Si-O scission by HF(aq) in Si(OH)3-OAl(OH)2(H2O) (Al silicate cluster), 3 further explicit waters, etchant at 1 mol/L, associative path
functional: ωB97M-V/SMD//B3LYP-D4
remark: this method missed its lab check; the metal has fewer neighbors than in many solids, so may react far more easily than its film; the metal may hold too few waters; forms with a further bridge, which can be much lower, were left out
contribution of the gas-phase electronic energy to Δ‡G at T = 25 °C: -40.6 kJ/mol
continuum solvation contribution to ΔG‡ at 25 °C: 70.3 kJ/mol
ΔZPVE term in ΔG‡ (25 °C): 3.3 kJ/mol
ΔH‡_thermal (25 °C, excl. ZPE): -6.4 kJ/mol
entropy term (-TΔS) of the free energy barrier at 25 °C: 17.4 kJ/mol